DFT results

Calculations on the Hf–Zr complex (Hf$_\text{Si}$–Zr$_\text{Si}$) in α-quartz silica (charge -1, spin 1/2, about C1 symmetry, nucleus: O with 1 Hf at 1.92 Å and 1 Zr at 1.98 Å, 1.98 Å from the atom with the most spin) with HSE06 (remark: a lower, rearranged state exists) yield a ¹⁷O principal hyperfine coupling constant (smallest in magnitude) of 5.76 MHz, a ¹⁷O A-tensor eigenvalue of intermediate magnitude of 7.59 MHz, a ¹⁷O A-tensor eigenvalue of largest magnitude of -23.5 MHz and a core-polarization contribution to the ¹⁷O isotropic hyperfine coupling constant of 5.44 MHz.
Calculations on an oxygen divacancy (Va$_\text{O}$–Va$_\text{O}$) in zircon (ZrSiO$_4$) (charge -1, spin 1/2, about C2 symmetry, nucleus: O with 1 Si at 1.68 Å and 2 Zr at 2.16 to 2.21 Å, 4.41 Å from the atom with the most spin, mean of 2 alike) with HSE06 (remark: this charge is never the stable one) yield a ¹⁷O principal hyperfine coupling constant (smallest in magnitude) of 2.03 MHz, a ¹⁷O A-tensor eigenvalue of intermediate magnitude of 2.56 MHz, a ¹⁷O A-tensor eigenvalue of largest magnitude of 3.43 MHz and a core-polarization contribution to the ¹⁷O isotropic hyperfine coupling constant of -0.18 MHz.
With HSE06, we obtain for the C–Y complex (C$_\text{Al}$–Y$_\text{Al}$) in sapphire (alumina) (charge +2, spin 1/2, about C1 symmetry, nucleus: O with 4 Al at 1.88 to 2.05 Å, 2.34 Å from the atom with the most spin) a ¹⁷O principal hyperfine coupling constant (smallest in magnitude) of 1.61 MHz, a ¹⁷O A-tensor eigenvalue of intermediate magnitude of 1.81 MHz, a ¹⁷O A-tensor eigenvalue of largest magnitude of -115 MHz and a core-polarization contribution to the ¹⁷O isotropic hyperfine coupling constant of 32.5 MHz.
With HSE06, we obtain for the F–Ga complex (F$_\text{O}$–Ga$_\text{Mg}$) in periclase (magnesium oxide) (charge +1, spin 1/2, about C4v symmetry, nucleus: O with 5 Mg at 2.09 to 2.13 Å and 1 Ga at 2.15 Å, 2.15 Å from the atom with the most spin, mean of 4 alike) (remark: this charge is never the stable one) a ¹⁷O principal hyperfine coupling constant (smallest in magnitude) of -94.8 MHz, a ¹⁷O A-tensor eigenvalue of intermediate magnitude of -94.8 MHz, a ¹⁷O A-tensor eigenvalue of largest magnitude of -133 MHz and a core-polarization contribution to the ¹⁷O isotropic hyperfine coupling constant of 8.89 MHz.